Formula, Space group, System, Functional, Result
Al3Ru5, Cmmm, in the unit cell of Ni5Al3, r2SCAN meta-GGA, mean NN distance 2.445 angstrom; average first-shell bond length around the Ru site 2.549 angstrom
CB4Cl6O, R3m, +4.5% shear strain between [0001] and [11-20], HSE06+D3, mean NN distance 1.613 angstrom; minimum first-shell distance around O 1.132 angstrom; maximum distance from O to its first-shell neighbors 1.132 angstrom
Fe2MnNi5Pt2, P4mm, -3.6% axial strain along [001] at fixed cross-section, DFT (PBEsol), mean NN distance 2.458 angstrom; minimum first-shell distance around Fe 2.415 angstrom; maximum distance from Fe to its first-shell neighbors 2.616 angstrom
AsAuSr, P6_3/mmc, in the unit cell of SrAuP, r2SCAN meta-GGA, mean NN distance 2.768 angstrom; avg. NN distance at the As site (3 neighbors) 2.508 angstrom
Mn3Se6V, R-3, "+1.6% (0001) biaxial strain, out-of-plane dimension fixed", r2SCAN meta-GGA, mean NN distance 2.574 angstrom; minimum first-shell distance around Se 2.567 angstrom; maximum distance from Se to its first-shell neighbors 2.639 angstrom
Ag3Cu5, P2/m, "+3% (001) biaxial strain, out-of-plane dimension fixed", r2SCAN meta-GGA, mean NN distance 2.662 angstrom; minimum first-shell distance around Ag 2.649 angstrom; maximum distance from Ag to its first-shell neighbors 2.876 angstrom
CaSc2Te4, I422, on the lattice of CaAl2Te4, HSE06 hybrid DFT, mean NN distance 2.850 angstrom; avg. NN distance at the Sc site (4 neighbors) 2.760 angstrom
HfTiPt2Cu2In2, I-4, on the lattice of HfTiNi2Cu2In2, r2SCAN meta-GGA, mean NN distance 2.642 angstrom; avg. NN distance at the Pt site (11 neighbors) 2.799 angstrom
Al3NbMo4, P4/mmm, "-1.5% biaxial strain in the (100) plane, other dimensions held", r2SCAN meta-GGA, mean NN distance 2.609 angstrom; minimum first-shell distance around Al 2.623 angstrom; maximum distance from Al to its first-shell neighbors 2.835 angstrom
IS4Ti2Y, P4/mmm, "-3% (001) biaxial strain, out-of-plane dimension fixed", r2SCAN meta-GGA, mean NN distance 2.413 angstrom; minimum first-shell distance around I 2.709 angstrom; maximum distance from I to its first-shell neighbors 2.709 angstrom
SrLaAgSe3, C2/m, "+1.5% biaxial strain in the (010) plane, other dimensions held", HSE06 hybrid DFT, mean NN distance 2.906 angstrom; minimum first-shell distance around Ag 2.720 angstrom; maximum distance from Ag to its first-shell neighbors 2.800 angstrom
MgZnSe2, P-6m2, "+3% uniaxial strain along [0001], other dimensions held", DFT (PBEsol), mean NN distance 2.513 angstrom; minimum first-shell distance around Mg 2.513 angstrom; maximum distance from Mg to its first-shell neighbors 2.908 angstrom